First-principles data

Crystal	Space group	Theory	Result
rhombohedral InGa6P7	R3	PBEsol	elastic constant C44 43.68 GPa; Poisson's ratio (Hill average) 0.250; Vickers hardness (empirical estimate) 7.427 GPa
tetragonal HfTa2Ge2	P4/mbm	PET-MAD-S 1.6 (machine-learned potential)	elastic constant C44 86.28 GPa; highest zone-centre vibration of the computed cell 265.4 cm⁻¹; Poisson's ratio (Hill average) 0.281; longitudinal speed of sound in a polycrystal 4.441 km/s; transverse speed of sound in a polycrystal 2.453 km/s; elastic Debye temperature 316.0 K
hexagonal FeCo9	P-6m2	MEAM (force field)	elastic constant C44 69.16 GPa; Poisson's ratio (Hill average) 0.317
cubic Co7Ni	Fm-3m	PBEsol	elastic constant C44 163.7 GPa; largest spin moment on one atom 1.665 μB; Poisson's ratio (Hill average) 0.304
tetragonal Co4ZnAl5	P4/mmm	MACE-MPA-0 (machine-learned potential)	elastic constant C44 33.75 GPa; Poisson's ratio (Hill average) 0.334; longitudinal speed of sound in a polycrystal 5.761 km/s; transverse speed of sound in a polycrystal 2.878 km/s; elastic Debye temperature 416.1 K
LaCu2GaGe	P4/nmm	PET-OMAD-S (machine-learned potential)	elastic constant C44 49.82 GPa; Poisson's ratio (Hill average) 0.309
tetragonal LiAgHgBr4	I-4	HSE06	elastic constant C44 6.58 GPa; energy of mixing from Li2HgBr4 and Ag2HgBr4 in the I-4 structure -0.217 meV/atom; Poisson's ratio (Hill average) 0.311; longitudinal speed of sound in a polycrystal 1.904 km/s; transverse speed of sound in a polycrystal 0.998 km/s; elastic Debye temperature 104.6 K
Fe5S4	I4/m	MACE-MPA-0 (machine-learned potential)	elastic constant C44 51.46 GPa; highest zone-centre vibration of the computed cell 358.9 cm⁻¹; Poisson's ratio (Hill average) 0.256; longitudinal speed of sound in a polycrystal 4.901 km/s; transverse speed of sound in a polycrystal 2.806 km/s; elastic Debye temperature 394.7 K